DFT results

compound; space group; case; functional; workfunction [eV]
CaAl2Ge2; P-3m1; (10-11) surface, ending in Al over Ge; r2SCAN; 3.57
Al1 Rh4 Ti1 Zn2; P4/mmm, #123; (001) slab, ZnAl termination above 2 Rh; r2SCAN; 3.08